DFT results

crystal & symmetry & system & theory & DOS within ~0.4 eV of E$_F$ [states/eV per atom] \\
\hline
Ga$_2$MoTi$_2$ & P4/mbm & zinc at the gallium position, 1 in 12 & HSEsol & 0.507 \\